crystal & space group & method & remark & highest zone-center phonon [cm⁻¹] \\
\hline
ordered AlP$_{0.625}$As$_{0.375}$ & Pm, no. 6 & SevenNet-l3i5 (machine-learned potential) & without LO-TO splitting & 410 \\